DFT results

Within r²SCAN, B_As in AlAs (neutral, 2 unpaired electrons) (remark: rough, as its electronic state depends on the k-points) is found to have a minimum boron–aluminum separation r_min of 2.12 Å and an interatomic distance r between B and its 2nd–4th closest Al atoms of 2.20 Å.